Crystal & Space group & System & Functional & Remark & ⁹¹Zr dipolar hyperfine term T (A∥ = a_iso + 2T) [MHz] \\
\hline
monoclinic ZrO2 & P21/c & Ni on Zr's site, charge -1, spin 1/2, about C1 symmetry, nucleus: Zr with 7 O at 2.05 to 2.30 Å, 3.8 Å from the atom with the most spin & r2SCAN on HSE06 geometries & hardly checked against measurements for such a metal; the isotropic part lacks core polarization; in a test radical the isotropic part was over 25% off the all-electron value & 0.80 \\
alpha-quartz SiO2 & - & Al_Si-Zr_Si associate, charge 0, spin 1/2, about C1 symmetry, nucleus: Zr with 4 O at 1.90 to 2.03 Å, part of the defect, 2.03 Å from the atom with the most spin & HSE06 & HSE06, which gave the structure, may spread the hole too far; the isotropic part lacks core polarization & -5.89 \\
ordered Hf0.5Zr0.5O2 & #7 & F_O-F_O associate, polar orthorhombic phase, Hf and Zr in alternate (001) planes, charge +1, spin 1/2, on the O site with 1 Hf and 2 Zr at a mean 2.11 Å and the O site with 2 Hf and 1 Zr at a mean 2.11 Å, about C1 symmetry, nucleus: Zr with 7 O at 2.06 to 2.26 Å, 3.42 Å from the atom with the most spin & HSE06 & hardly checked against measurements for such a metal; this charge is never the stable one; the orbital term is left out, and may be large; the isotropic part lacks core polarization & 1.13 \\
zircon-type ZrSiO4 & - & La_Zr-V_O associate, charge 0, spin 1/2, about Cs symmetry, nucleus: Zr with 8 O at 2.10 to 2.28 Å, 3.64 Å from the atom with the most spin & DD-PBE0 on HSE06 geometries & this charge is never the stable one; the isotropic part lacks core polarization & -2.32 \\
monoclinic HfO2 & - & Ti_Hf-Zr_Hf associate, charge +1, spin 1/2, about C1 symmetry, nucleus: Zr with 7 O at 2.03 to 2.24 Å, part of the defect, 2.24 Å from the atom with the most spin & PBEsol on HSE06 geometries & hardly checked against measurements for such a metal; the isotropic part lacks core polarization & 0.20 \\